Calculated properties

A complex of substitutional N on the O site and substitutional In on the Hf site in monoclinic HfO2 (charge +3, spin 1/2, on the O site with 3 Hf at a mean 2.08 Å, about C1 symmetry, nucleus: Hf with 6 O at 2.06 to 2.16 Å and 1 N at 2.43 Å, 2.43 Å from the atom with the most spin) was studied in HSE06, where its net spin within the atom's Voronoi cell equals -0.005 electrons, its integrated p spin density inside the atomic PAW sphere equals -0.001 electrons and its d-orbital spin population in the atom's PAW sphere equals -0.004 electrons.
Within ωB97X-D3(BJ), the gas-phase Nb(C2H5)F4 + Zn(C2H5)2 ligand-exchange product complex before dissociation into Nb(C2H5)2F3 and Zn(C2H5)F (spin singlet) is found to have a distance between the Nb and F atoms whose bond is broken in the reaction of 2.14 Å, a Mayer bond index of the Nb-F bond that the reaction cleaves of 0.37, a distance between the Zn and C atoms whose bond is broken in the reaction of 4.56 Å, a Mayer bond index of the Zn-C bond that the reaction cleaves of 0.00, a Nb–C separation for the bond created by the reaction of 2.17 Å and a Mayer bond order of the new Nb–C bond made by the reaction of 1.07.
o-Hf0.5Zr0.5O2 (Pca2₁, polar) with 3.12% of O sites vacant and uncompensated (in-plane cell vectors of the polar phase's (001) plane scaled by -2% biaxial strain, own orientation of lowest energy, one special quasi-random Hf16Zr16O62 cell) was studied in r2SCAN+rVV10, where its mean Bader net atomic charge on hafnium equals 2.71 e, its mean Bader net atomic charge on zirconium equals 2.55 e and its mean Bader net atomic charge on oxygen equals -1.36 e.
Mg at the fcc Al Σ5 (210)[001] symmetric tilt GB (one segregated atom for every 0.89 nm² of boundary) was studied in r2SCAN (remark: only its sign was checked against measurements), where its ΔW_sep per solute atom (Rice-Wang), solute at the most stable site of either fracture surface, negative for embrittlement equals -0.01 eV and its work of separation with solute minus that without, per area (solute at the most stable site of either fracture surface) equals 0.00 J m-2.
Within PBEsol ΔSCF on HSE06 geometries, an O atom (bonded to 1 H at 0.97 Å and 2 In at 2.11 to 2.20 Å; bonded to the added H; 3.0 Å into the amorphous In2O3 from the interface) at an In vacancy with added 3 H (charge 0; 3.4 Å into the amorphous In2O3 from the interface) in a stack of amorphous HfO2/amorphous In2O3 heterostructure (remark: atoms' shifts narrowly missed their lab check; one small model of the interface; includes a wider rearrangement of the stack) is found to have a XPS binding-energy shift of O 1s from the same atom's defect-free value of 1.76 eV, a ΔEB^initial(O 1s) vs. the same atom without the defect of 0.87 eV and a final-state component of the O 1s CLS vs. the same atom in the defect-free cell of 0.89 eV.
Cu on Hf's site in HfSiO4 (I41/amd) (net spin 1 μB at charge -2 and 0 μB at charge -3) was studied in r2SCAN (remark: such values missed their lab check), where its Franck–Condon relaxation energy in charge state -2 after a vertical transition from charge state -3 equals 0.91 eV, its Huang–Rhys factor S for relaxation in charge state -2 from the geometry of charge state -3 equals 21, its effective harmonic phonon energy of the q = -2 potential energy curve in the -2/-3 configuration coordinate diagram equals 34 meV, its Franck–Condon relaxation energy in charge state -3 after a vertical transition from charge state -2 equals 0.88 eV, its Huang–Rhys factor S for relaxation in charge state -3 from the geometry of charge state -2 equals 21 and its effective harmonic phonon energy of the q = -3 potential energy curve in the -2/-3 configuration coordinate diagram equals 32 meV.
the conversion 2 HgI2 (solid) → Hg2I4 (gas) (P42/nmc, layered, Z(primitive) = 2) was studied in rev-vdW-DF2 (remark: this method missed its lab check on differences between like compounds; the volume may be wrong, to judge by measurements), where its Δ_subE_ZPE equals -1.3 kJ mol⁻¹.
A Ga atom (bonded to 5 O at 1.89 to 2.13 Å) in amorphous indium gallium oxide with an atomic In:Ga ratio of 1:2 (defect-free, melt-quenched sample 5) was studied in r2SCAN (remark: such values missed their lab check; a learned potential made the glass), where its ⁷¹Ga quadrupole coupling C_Q (eQV_zz/h) equals -13.8 MHz and its quadrupole asymmetry parameter η equals 0.75.
Within PBEsol, the band of the Si-O stretch of OH bonded to Al and Si (one mode per cell) at the reacting site after the step O-SiMe3* + AlMe2(OiPr) → O-AlMe(OiPr)* + SiMe4 (earlier: SiMe3(NMe2) binds at O-H and loses NMe2 as HNMe2) on OH-terminated α-cristobalite SiO2(101) with 4.9 single Si-OH groups per nm² (1.6 nm² per periodic cell) (remark: such values missed their lab check in r2SCAN+rVV10; the product may have lower forms; less sure, as it couples to atoms that were held) is found to have a harmonic wavenumber of 798 1/cm.
cubic SrTiO3 (Pm-3m) doped with Cl on 4.17% of the O sites (2.1×10²¹ cm⁻³) (neutral dopants in a periodic supercell, undoped r2SCAN lattice parameters, without SOC) was studied in HSE06 on r2SCAN geometries (remark: not checked against measurements; forms that distort the whole host were lower), where its doping-induced shift of the lowest level of the split conduction band edge equals -0.094 eV, its spectral weight of the lowest CBM-derived level equals 53 %, its shift of the second-lowest split CBM level upon doping equals 0.110 eV, its spectral weight of the second-lowest level of the split conduction band edge equals 33 %, its doping-induced shift of the third-lowest sublevel of the split conduction band edge equals 0.203 eV and its weight of the third-lowest level split from the CBM equals 11 %.
a dangling bond of Si3≡Si• type near the Si(001)/HfO2 interface (0.7 Å into the Si from interface 2, the lower (001) face of Si against HfO2, total charge 0, reaction: Si• + HF → Si-F + H) was studied in HISS (remark: one path at one site in one model; the released atom ends up bonded, not free; more than one step, with one saddle converged; a carrier stays in the bands, so the reacting atoms have another charge; not checked against measurements), where its activation energy of the reverse reaction equals 1.28 eV.
Within r2SCAN, a complex of substitutional Ta on the Hf site and substitutional Al on the Hf site in HfZrO4 (Pc) (ferroelectric orthorhombic phase with alternating (001) planes of Hf and Zr, q = 0) is found to have a net Bader charge of one oxygen atom located 3.7 Å from the center of the defect, for the higher-valued of 2 kinds of site there of -1.27 e, a Bader charge on a single Zr atom at 4.5 Å from the defect centre of 2.67 e and a Bader charge on a single Zr atom at 5.0 Å from the defect centre of 2.68 e.
Within rev-vdW-DF2, Co in place of one N atom 2.1 Å below the TiN(100) surface (remark: a lower state may have been missed; a lower magnetic state may have been missed) is found to have a signed vertical distance of Co above the clean slab's top atoms of -1.96 Å, a deviation of the cobalt atom from the regular lattice position of 0.18 Å, a distance between Co and the closest Ti atom of 2.15 Å, a Co Bader charge of -1.23 e, a change in slab magnetic moment Δμ of 0.0 μB and a largest atomic displacement in the host lattice of 0.36 Å.
Vacancy-assisted Sb migration in ScAl (Pm-3m) (at a Sc lattice site with a paired Sc vacancy, rich limits bounded by the pure elements or by spontaneously forming vacancies, no competing compounds included) was studied in r2SCAN (remark: this method missed its lab check; the whole cell distorts, so it may depend on the cell's size; may not be converged with the cell's size; an upper bound; diffusion in real samples may be far faster), where its Ea for diffusion, equilibrium cv, Sc-rich equals 1.79 eV and its Ea for diffusion, equilibrium cv, Al-rich equals 0.80 eV.
Within optB88-vdW on rev-vdW-DF2 geometries, an ordered monolayer of the amine C12H27N (R-NH2 → RNH2*, R = dodecyl) on clean Ag(111) single-crystal surface (4.63 × 10¹⁴ molecules/cm², 1 per cell) (remark: not checked against measurements; noisy by about 0.05 eV) is found to have a φ (uncoated substrate) of 4.80 eV.
An O atom (bonded to 2 In and 1 Ga; 3.92 Å from the defect) at an O vacancy (charge +2; the missing O was bonded to 2 In and 2 Ga; nearest metals Ga at 1.7 Å, Ga at 2.2 Å, In at 2.5 Å, In at 2.9 Å and Ga at 3.1 Å) in amorphous indium gallium oxide with an atomic In:Ga ratio of 1:5 was studied in r2SCAN (remark: such values missed their lab check; a learned potential made the glass; includes a lasting rearrangement of the glass), where its ¹⁷O QCC (C_Q) equals 3.95 MHz and its quadrupole asymmetry parameter η equals 0.40.
A Si atom (in a molecule with no bond to the surface; bonded to N and 3 C; one of 2 alike) of intact adsorbed SiMe3(NHSiMe3) on hydroxylated α-Al2O3 (0001) facet with bridge-bonded OH at a surface concentration of 15.3/nm² (adsorbed at a surface density of 0.73 × 10¹⁴ per cm²) was studied in r2SCAN ΔSCF on r2SCAN+rVV10 geometries (remark: not checked against measurements), where its core-level Si 2p3/2 binding-energy shift relative to Si bonded to N and 3 C in gaseous SiMe3(NHSiMe3) equals -0.96 eV, its initial-state part of the Si 2p3/2 shift (relative to Si bonded to N and 3 C in gaseous SiMe3(NHSiMe3)) equals -0.24 eV and its final-state (screening) part of the Si 2p3/2 shift (relative to Si bonded to N and 3 C in gaseous SiMe3(NHSiMe3)) equals -0.72 eV.
Within r2SCAN, an interfacial In dangling bond backed by two P and one O, with F added, in HfO2 on In-terminated InP(001) (in InP, 1.0 Å from the lower cation-terminated InP(001)/HfO2 interface (no. 2)) (remark: one site in one model; the site was built around H, so may be tight; a lower structure may be missing; not checked against measurements) is found to have a dissociation energy to interstitial F 7.3 Å inside the InP, Fermi level at the middle of the InP band gap of 0.70 eV and an Eb (positive = bound) vs. F_i at 7.3 Å depth in InP, EF = E_CBM of InP of 0.70 eV.
Within r2SCAN+rVV10//rev-vdW-DF2, Ir(hfac)(CO)2 adsorbed on Ir(211) precovered with 5.5 O per nm² (1.82 nm² cell, hfac: hexafluoroacetylacetonate) (remark: the same calculation in rev-vdW-DF2 missed its lab check on clean surfaces; the layer rearranges into a higher form than its reference, and a lower one may exist; an adsorbed state may be short-lived; the search may have missed a lower arrangement of the layer) is found to have a shift in adsorption energy vs. the clean surface (positive if weaker) of 2.42 eV.
Within optB88-vdW//rev-vdW-DF2, the TiSi2(131) surface step SiHI2(ad) → SiI2(ad) + H(ad) (Strukturbericht C54, Si/Ti-terminated, cell edges a < b < c) (remark: not checked against measurements) is found to have a reaction energy for separately adsorbed reactants and products of 0.47 eV.
Within TASK on r2SCAN geometries, ZnSe:Li (F-43m, N_Li = 3.4×10²⁰ cm⁻³, 1.56% of Zn sites) (neutral dopants in a periodic supercell, undoped r2SCAN lattice parameters, without SOC) (remark: not checked against measurements) is found to have a ratio of doped to pristine band group velocity at the Fermi level, with supercell folding corrected for of 0.96, a Bloch spectral weight of the unfolded band at the Fermi level EF of 95 %, a fraction of the band's weight on lithium at the Fermi surface of 0.3 % and a Fermi-surface band character from the original atom on the dopant site, before substitution of 0.4 %.
Within RPBE//r2SCAN+rVV10, the removal of one surface atom as Zr(g) on originally bare ZrN(100) in which 2.4 N per nm² were replaced by 2 O apiece (0.84 nm² slab cell) (remark: not checked against measurements; a rebuilt layer, which a real surface needn't reach; an upper bound) is found to have a lowest removal energy found among the sites, with any ligands supplied by the surface of 7.15 eV.
Within PBEsol, a (110) superlattice of perovskite BaTiO3 and BaZrO3 (1 and 1 cation planes in turn, stress-free, space group P4mm, pseudocubic axes a ≤ b, single domain at 0 K and fixed strain) (remark: the same calculation in r2SCAN+rVV10 missed its lab check; the cell is polar, so this may be a frozen ferroelectric's response) is found to have an average static dielectric constant of 56.3, an out-of-plane static dielectric constant of 69.6, a static dielectric constant ε0 in the a direction of 69.6, a static relative permittivity along the b axis of 69.6 and an εc(0) of 29.6.
An O atom (bonded to 3 In; 2.62 Å from the defect) at an O vacancy with one H 4.3 Å away (charge -1; as H on metal; the missing O was bonded to 2 In and 1 Ga; the metals nearest to the vacant site are In at 1.8 Å, In at 2.0 Å, In at 2.2 Å, In at 2.3 Å and In at 3.8 Å) in amorphous In-Ga oxide (In:Ga = 2:1) was studied in LAK on r2SCAN geometries (remark: such values missed their lab check; a learned potential made the glass; it may ionize in a larger cell; metals trap two of the electrons, and in HSE06 such forms are almost never as stable as charge +1), where its ¹⁷O QCC (C_Q) equals 4.17 MHz.